{"compound": "O vacancy near the interface of orthorhombic Hf0.5Zr0.5O2(100) on amorphous Al2O3", "system": "distance to interface 2 = 1.9 Å, in a-Al2O3, Al coordination number 3", "method": "DFT-HSE06", "remark": "one site in one model; a metastable level; not converged with the cell's size; a lower structure may be missing; this method missed its lab check", "ε(+2/+1) − E_VBM (orthorhombic Hf0.5Zr0.5O2) [eV]": 4.67, "(+2/+1) charge transition level relative to the o-Hf0.5Zr0.5O2 CBM, measured downward [eV]": 0.90, "(+2/+1) charge transition level above the VBM of amorphous Al2O3 [eV]": 4.26, "depth of the (+2/+1) defect level below the conduction band edge of amorphous Al2O3 [eV]": 1.18}